Simulation summary

We ran DFT-PBEsol on TaWGeSi3 in Amm2 and found that its a-axis length is 4.610 Å, its lattice constant b is 4.614 Å, its c lattice constant is 8.056 Å, its volumetric mass density is 10.11 g/cm^3, its mean distance to the closest neighbouring atom is 2.656 Å and its closest atom–atom distance is 2.648 Å.
When MgCuSe₂ in Pmn2₁ is calculated with DFT-PBEsol, the a-axis length is 4.006 Å, the lattice constant b is 6.988 Å, the c lattice constant is 6.533 Å, the volumetric mass density is 4.464 g/cm^3, the mean distance to the closest neighbouring atom is 2.410 Å and the closest atom–atom distance is 2.358 Å.
We ran DFT-PBEsol on Fe₃Ge₂ in P6̄m2 and found that its a-axis length is 3.940 Å and its c lattice constant is 4.829 Å.
When a Sb substitutional on Mo in MoSSe in P3̄m1 (under -3% of biaxial strain in the (0001) plane (on the ordered crystal's own axes), 1 in 8) is calculated with PBE+D3(BJ), the a-axis length is 3.115 Å, the c lattice constant is 12.78 Å, the mean dopant-site bond length (CN = 6) is 2.644 Å and the relative variation of the volume per atom is 1.670 %.
We ran DFT-PBEsol on a S substitutional on As (next to 4 Ga) in InGa₂As₃ in Cm (under +0.8% of biaxial strain in the (10-10) plane ({211} on the underlying cubic axes), 1 in 12) and found that its a-axis length is 7.100 Å, its lattice constant b is 4.137 Å, its c lattice constant is 10.17 Å, its mean dopant-site bond length (CN = 4) is 2.518 Å and its relative variation of the volume per atom is 0.521 %.
When MgAgAs-type ScAuSn is calculated with DFT-PBE, the a-axis length is 6.506 Å, the volumetric mass density is 8.696 g/cm^3, the mean distance to the closest neighbouring atom is 2.817 Å and the closest atom–atom distance is 2.817 Å. Experiment gives it a = 6.419 Å (MgAgAs type).
We ran DFT-PBEsol on LiCo2GaO4 in C2/m and found that its a-axis length is 11.00 Å, its lattice constant b is 2.827 Å, its c lattice constant is 5.057 Å, its volumetric mass density is 5.699 g/cm^3, its mean distance to the closest neighbouring atom is 1.931 Å and its conventional unit cell angle β is 106.6 °.
When a freestanding sheet of GeGaSbTe₄ is calculated with DFT-PBEsol, the a-axis length is 4.088 Å and the distance between the outermost atomic planes is 10.54 Å.
When a P substitutional on S (next to 3 Zr) in ordered Zr₀.₅Ti₀.₅S₂ in P3̄m1 (1 in 16) is calculated with PBE+D3(BJ), the a-axis length is 3.495 Å, the c lattice constant is 11.06 Å, the mean dopant-site bond length (CN = 3) is 2.579 Å and the relative variation of the volume per atom is -1.896 %.
We ran DFT-PBEsol on a S substitutional on N (site 2 of 4) in ordered In₀.₇₅Ga₀.₂₅N in P3m1 (1 in 16) and found that its a-axis length is 3.481 Å, its c lattice constant is 11.43 Å, its mean dopant-site bond length (CN = 4) is 2.383 Å and its relative variation of the volume per atom is 3.656 %.
We ran DFT-PBEsol on rocksalt sodium bromide and found that its a-axis length is 5.929 Å. In the lab, it shows a = 5.973 Å (299 K, X-ray diffraction).
When Th₂AlH₄ in I4/mcm is calculated with DFT-r2SCAN, the a-axis length is 7.643 Å and the c lattice constant is 6.504 Å. In the lab, it shows a = 7.632, c = 6.531 Å (AlTh2H4 type).
When ZrSeTe in P3m1 is calculated with PBE+D3(BJ), the a-axis length is 3.791 Å, the c lattice constant is 6.326 Å, the volumetric mass density is 6.280 g/cm^3, the mean distance to the closest neighbouring atom is 2.745 Å and the mean interlayer spacing ⟨d⟩ is 6.326 Å.
When N substituting for O in ZrOS in P213 (1 in 8) is calculated with DFT (LDA), the a-axis length is 5.620 Å, the mean dopant-site bond length (CN = 3) is 2.033 Å and the relative variation of the volume per atom is 0.112 %.
We ran PBE+D3(BJ) on InGaSSe in P3m1 and found that its a-axis length is 3.806 Å and its c lattice constant is 16.10 Å.
We ran DFT-r2SCAN on a Ta substitutional on Zr in ordered Hf₀.₇₅Zr₀.₂₅N in P4/mmm (1 in 4) and found that its a-axis length is 3.195 Å, its c lattice constant is 9.040 Å, its mean dopant-site bond length (CN = 6) is 2.240 Å and its relative variation of the volume per atom is -0.815 %.